Calculated properties

CsRhS2 (space group R-3m) was studied in DFT (PBEsol), where its bulk modulus equals 72 GPa. Within DFT (PBEsol), MgIn5O8 (space group F-43m) is found to have a bulk modulus of 140 GPa.